## CaI<sub>4</sub>Li<sub>4</sub>Te (P3m1)
r²SCAN results
net magnetization: 0.0 μB/atom